DFT results

PBEsol run on calcite-type cadmium carbonate finished: hole conductivity effective mass (directional harmonic mean) = 1.729 m_0
PBE run on SrCaTi2O6 (P4/mmm) (remark: doubtful) finished: hole conductivity effective mass (directional harmonic mean) = 1.169 m_0
optB88-vdW run on HfSn3O8 (P2) finished: hole conductivity effective mass (directional harmonic mean) = 2.518 m_0
PBE run on Zn3Mg3N4 (P2/m) finished: hole conductivity effective mass (directional harmonic mean) = 0.356 m_0, arithmetic mean of the Voigt and Reuss shear moduli = 40.39 GPa, Young's modulus E in the Hill approximation = 106.8 GPa, Poisson's ratio (Hill) = 0.323, polycrystalline longitudinal sound velocity = 5.958 km/s
r²SCAN+D3(BJ) run on monoclinic ordered W0.5Mo0.5SSe (Cm), (100) biaxial strain, ε = +0.75% finished: hole conductivity effective mass (directional harmonic mean) = 0.740 m_0, strain energy Es = 1.641 meV per atom, mean biaxial stress (tension positive) = 1.916 GPa
GFN1-xTB (tight binding) run on trigonal ordered Mo0.5W0.5Se2 (P-3m1) finished: hole conductivity effective mass (directional harmonic mean) = 0.781 m_0
PBEsol run on monoclinic Rb2GeSe3 (C2/m), (001) biaxial strain, ε = +1.5% (remark: doubtful) finished: hole conductivity effective mass (directional harmonic mean) = 1.641 m_0
PBE+D4 run on Ga4TeSe3 (P3m1), +1.5% uniaxial strain along [1-100], other dimensions held (remark: doubtful: the gap is so narrow that the bands may be inverted) finished: hole conductivity effective mass (directional harmonic mean) = 0.114 m_0
PBEsol run on rhombohedral ordered Sc0.6Al0.4N (R-3m), +3% shear deformation between [1-100] and [0001] finished: hole conductivity effective mass (directional harmonic mean) = 0.443 m_0, strain energy Es = 4.122 meV per atom, τ = 4.393 GPa
PBEsol run on WMo3S7Se (P3m1), -1% biaxial strain in the (0001) plane finished: hole conductivity effective mass (directional harmonic mean) = 1.046 m_0
PBEsol run on tetragonal TiZr2SiO8 (I-4m2) (remark: doubtful) finished: hole conductivity effective mass (directional harmonic mean) = 4.521 m_0
PBEsol run on monoclinic ordered Hf0.25Zr0.5Ti0.25O2 (P2) (remark: doubtful) finished: hole conductivity effective mass (directional harmonic mean) = 2.939 m_0